Calculated properties

formula & space group & system & method & remark & result \\
\hline
beta-trisilicon tetranitride & - & phosphorus substitutional on silicon adjacent to the hydrogen interstitial, charge -1, spin 1/2, about C1 symmetry, nucleus: N with 2 Si at 1.65 to 1.66 Å, 2.51 Å from the atom with the most spin & r²SCAN on HSE06 geometries & this charge is never the stable one; in a test radical the isotropic part was over 25% off the all-electron value & isotropic hyperfine parameter A$_{iso}$ of ¹⁴N 32.1 MHz; b(¹⁴N) in A∥ = a + 2b 4.58 MHz \\
w-aluminium nitride & - & vacancy on the aluminum sublattice adjacent to a vacancy on the nitrogen sublattice, charge +3, spin 3/2, about Cs symmetry, nucleus: N with 3 Al at 1.88 to 1.90 Å, with the most spin, mean of 3 alike & r²SCAN on HSE06 geometries & a state with opposed spins is lower; the ground state is unsure; in a test radical the isotropic part was over 25% off the all-electron value & isotropic hyperfine parameter A$_{iso}$ of ¹⁴N 16.4 MHz; b(¹⁴N) in A∥ = a + 2b 12.4 MHz \\
disilicon dinitride oxide (Si$_2$N$_2$O) & Cmc2$_1$, orthorhombic & oxygen on the nitrogen site adjacent to a vacancy on the silicon sublattice, charge -2, spin 1/2, about C1 symmetry, nucleus: N with 2 Si at 1.64 Å, 2.73 Å from the atom with the most spin & DD-PBE0 on HSE06 geometries & - & isotropic hyperfine parameter A$_{iso}$ of ¹⁴N 36.2 MHz; b(¹⁴N) in A∥ = a + 2b 8.12 MHz; ¹⁴N quadrupole coupling constant e²qQ/h -1.30 MHz; net spin within the atom's Voronoi cell 0.163 electrons \\
wurtzite gallium(III) nitride & - & nitrogen on the gallium site, charge -1, spin 1/2, about Cs symmetry, nucleus: N with 2 N at 1.46 Å, part of the defect and with the most spin & HSE06 & - & isotropic hyperfine parameter A$_{iso}$ of ¹⁴N 45.9 MHz; b(¹⁴N) in A∥ = a + 2b 40.6 MHz; ¹⁴N quadrupole coupling constant e²qQ/h 4.56 MHz; EFG asymmetry (V$_{xx}$ − V$_{yy}$)/V$_{zz}$ 0.35; net spin within the atom's Voronoi cell 0.693 electrons; s-orbital spin population in the atom's PAW sphere 0.025 electrons \\